Computed values

Within RPBE//r2SCAN+rVV10, the etch step COF2(g) → COF (on 1 O) + F (on 1 Ti) (COF2 breaking its C-F bond) on TiO₂ (rutile, P4₂/mnm, clean (110) surface) (surface unit cell of 1.15 nm²) (remark: not checked against measurements; sensitive to the slab's thickness) is found to have an activation barrier relative to the adsorbed state of 0.92 eV, a transition-state energy relative to the separated reactants of 0.95 eV, a reverse activation energy of 1.87 eV and an Ea,overall (largest rise from any state to a later one) of 0.95 eV.
Within r2SCAN with HSE06 band edges, interstitial Cl in alpha-Al2O3 in R-3c (remark: a lower state may be missing; the guest may have taken a host atom's site; an unsure finite-size correction; the host's gap may be too narrow; the carriers probably lie mostly on the host's atoms) is found to have a transition level ε(3+/+) measured from the VBM of 2.00 eV and a transition level ε(3+/+) measured down from the CBM of 6.11 eV.
Within ωB97M-V/SMD//B3LYP-D4 with no outer waters, Co(SO₄)₂(H₂O)₄²⁻ (aq) (octahedral, quartet, ligand bound by 2 sulfuryl O; ligand, in any protonation state: sulfate) is found to have a highest occupied molecular orbital (HOMO) energy of -9.560 eV, a LUMO energy (may be a diffuse state) of 0.728 eV, a continuum solvation free energy ΔG_solv of -837.8 kJ/mol and a dipole moment about the center of mass of 16.69 D.
Within B3LYP-D4/C-PCM with no outer waters, [Al(H₂NSO₃)(H₂O)₅]²⁺(aq) (octahedral, singlet, ligand bound by 1 sulfuryl O; ligand, in any protonation state: sulfamate) is found to have an O–H bond length for the most positively charged H of 0.973 Å, a zero-point energy correction of 447.2 kJ/mol and a coordination number of Al of 6.
wurtzite Al₀.₇₅Sc₀.₂₅N doped with 8.33% La on the cation sites (film orientation (0001), biaxial strain -1%, one Al₃₂Sc₁₂La₄N₄₈ SQS, switching path: uniform, via layered hexagonal) was studied in DFT (PBEsol) (remark: not checked against measurements), where its polarization reversal barrier equals 362.3 meV per formula unit, its energy difference between the reversed and initial states at fixed dopant positions equals 19.4 meV per formula unit and its ½ΔP on switching, c-axis component equals 114.9 μC/cm2.
Within r2SCAN meta-GGA, polar orthorhombic (Pca21) ZrO2 with Y on 3.12% of the cation sites, Ga on 3.12% of the cation sites and compensating vacancies on 1.56% of the O sites (stress-free, one quasi-random Zr30YGaO63 cell) (remark: not checked against measurements) is found to have a tr(ε∞)/3 of 4.96.
Within HISS, an interstitial H atom near the interface of a SiO₂ layer on Si(110) (7.7 Å deep in the Si from interface 1, bonds to 2 Si at charge +1 vs. 1 Si at charge -1) (remark: one site in one model; shallow levels aren't counted) is found to have a preferred charge state for a Fermi level at the Si valence-band edge of 1 e and a q(EF = EC), Si of -1 e.
P on Ga's site in zinc-blende GaSb in F-43m (neutral, 1e20 defects/cm³, 300 K, relaxation-time approximation) was studied in r2SCAN + T-matrix and Boltzmann transport (remark: this method missed its lab check; rough, as its electronic state depends on the k-points), where its phonon frequency f_50 at 50% of the accumulated κph equals 1.7 THz and its cutoff phonon mean free path for 50% accumulation of κ_lat equals 77 nm.
A Si atom (bonded to 4 O at 1.58 to 1.69 Å; 2.9 Å into the amorphous Al2SiO5 from the interface at the N face (000-1) of GaN) in a stack of Al₂SiO₅/GaN(0001) interface was studied in r2SCAN ΔSCF on HSE06 geometries (remark: atoms' shifts narrowly missed their lab check; one small model of the interface; the frozen core made Si's shifts 12% too large in test molecules), where its Si 2p CLS vs. mean BE inside a-Al₂SiO₅ equals 0.38 eV.
A Hf atom (in C9H24HfN3O3; bonded to 3 N, and to 2 O of the surface) of the adsorbed product of the step O-Hf(NEtMe)3* + O3 → O-Hf(NEtMe)2(NMeCHMe-OOOH)* (earlier: Hf(NEtMe)4 binds at O-H and loses NEtMe as HNEtMe) on HfO₂(1̄11) (monoclinic, hydroxylated, 2.3 terminal OH nm⁻² + 2.3 bridging OH nm⁻²) (coverage 0.76 × 10¹⁴ cm⁻²) was studied in HSE06 ΔSCF on r2SCAN+rVV10 geometries (remark: its lab check passed, but had no case like this; its calibration, in a metal, may not carry over; the product may have lower forms; less sure for a transition metal in a compound), where its Hf 4f7/2 BE (vs. E_vac of the adsorbate-free surface, one-point calibration to experiment) equals 20.82 eV.
Within DFT (PBEsol), Cl substituting for Al at the Σ5 (310)[001] symmetric tilt grain boundary in CsCl-type NiAl (one solute atom per 0.78 nm²) (remark: not checked against measurements; a lower, rearranged form isn't counted) is found to have a ΔW_sep per solute atom (Rice-Wang), as-cleaved solute site, negative for embrittlement of -2.59 eV.
a pair of neutral Li and Ge atoms in vacuum (lowest-energy spin-unrestricted solution found) was studied in scalar-relativistic r2SCAN, where its N↑ − N↓ at 0.07 Å separation equals 1, its N↑ − N↓ at 0.1 Å separation equals 1, its N↑ − N↓ at 0.125 Å separation equals 1, its N↑ − N↓ at 0.15 Å separation equals 1, its N↑ − N↓ at 0.2 Å separation equals 1 and its N↑ − N↓ at 0.25 Å separation equals 1.